First-principles data

crystal; space group; system; theory; remark; result; lab value
ordered In₀.₅Ga₀.₅S; P6₃mc; -; HSE06@PBE; -; calculated bandgap energy 1.78 eV; -
BaSrTiO₄; I4mm; -; rigid-ion Morse (force field); -; B0 107 GPa; -
Ga₂Al₂PN₃; Fmm2; (110) surface plane, slab thickness = 11.9 Å; DFT-PBE; -; E_surf 1.74 J/m²; -
Ba2LaNbO6; C2/m; (010) surface, 12.1 Å film; DFT-PBEsol; -; ionization potential 5.03 eV; -
In₃AsSb₂; I4̄m2; (100) surface plane, slab thickness = 9.2 Å; HSE03; -; ionization potential 4.89 eV; -
ordered Cd₀.₅Hg₀.₅S₀.₅Se₀.₅; R3m; -; DFT-PBE; -; formation energy from the elements -0.38 eV/atom; -
LaPtIn; P6̄2m; -; DFT-r2SCAN; -; density of states within about 0.4 eV of the Fermi energy 0.646 states/eV per atom; -
ordered In₀.₂₅Ga₀.₇₅Sb; P4̄3m; -; DFT-PBEsol; doubtful; highest zone-center phonon frequency of the computed cell 199.5 cm⁻¹; -
ordered PtNiGe₀.₅Si₁.₅; Pm; -; DFT-PBEsol; -; density of states within about 0.4 eV of the Fermi energy 0.255 states/eV per atom; -
ordered CdS₀.₄Se₀.₂Te₀.₄; Cm; As-for-Te substitution (AsTe) (site 2 of 2), 1 out of 6; DFT-HSE06; -; "calculated width of the largest electronic gap close to EF 0.669 eV; calculated energy of the lowest unoccupied state relative to the highest occupied state 0.000 eV"; -
PbSn₃O₄; Amm2; sheet, 1L; HSE06@PBE; -; calculated smallest direct gap 3.592 eV; -
perovskite CaTiO₃; Pnma; (001) surface plane, slab thickness = 10.7 Å; DFT-r2SCAN; doubtful: it includes the strain energy of another functional's geometry; E_surf 1.15 J/m²; -
ZrOS; P213; -; DFT-PBE; -; "longitudinal sound speed in the polycrystalline material 6.417 km s⁻¹; vt (polycrystal) 3.276 km s⁻¹; Debye characteristic temperature from elastic data 435.6 K"; -
ordered PtGe₀.₅Si₀.₅; Pmma; (100) surface plane, slab thickness = 5.0 Å; DFT (LDA); -; density of states within about 0.2 eV of the Fermi energy 0.166 states/eV per atom; -
CdF2; I4/mmm; O substituting for F, under -1.2% of biaxial strain in the (001) plane, 6.25% O; DFT-PBEsol; -; net spin magnetic moment per cell 1 Bohr magnetons; -
ordered Ta₀.₅Nb₀.₅As₀.₂₅P₀.₇₅; C2; Sn-for-As substitution (SnAs), 1 out of 4; DFT-PBE; doubtful: it includes the strain energy of another functional's geometry; substitution energy 3.12 eV; -
ordered In₀.₅Al₀.₅P₀.₅As₀.₅; R3m; (112̄0) surface plane, slab thickness = 10.3 Å; HSE06@PBE; -; calculated bandgap energy 1.51 eV; -
wurtzite AlN; -; (101̄0) surface plane, slab thickness = 16.3 Å; r²SCAN+D3(BJ); -; ionization potential 5.80 eV; AlN (P63mc): ionisation energy 9.5 eV (air-exposed epitaxial film, unchanged after sputter and anneal, synchrotron ARUPS)
Na₃Sn; I4/mmm; (100) surface plane, slab thickness = 4.8 Å; r²SCAN+SOC; -; WF 2.56 eV; -
β-GaSe; -; Cd-for-Ga substitution (CdGa), 1 out of 16; DFT (LDA); doubtful: it includes the strain energy of another functional's geometry; substitution energy 1.03 eV; -
Na₂CeYSe₄; C2/m; -; DFT-PBEsol; -; net magnetization 0.12 μB per atom; -
ordered GaSe₀.₅S₀.₅; P6₃mc; sheet, 2-layer stack; PBE+D3(BJ); -; hole effective mass (harmonic mean over directions) 3.141 m0; -
ordered Zr₀.₅Ti₀.₅Si; -; (100) film, thickness ≈ 7 Å, indices referred to the ordered cell, Ta substituted for the outermost Ti; DFT-PBE; doubtful: the average over energy may be far from the value at the Fermi level itself, and can even change the other way; density of states within about 0.2 eV of the Fermi energy 0.638 states/eV per atom; -
ordered MgHfZr₀.₅Ti₀.₅O₅; Cm; -; DFT-PBEsol; -; "ρ_calc 5.754 g/cm³; average nearest-neighbor distance 1.974 Å; lattice parameter a 10.15 Å; b lattice parameter 3.906 Å; cell length c 10.26 Å; lattice angle β of the conventional cell 91.08 degrees"; -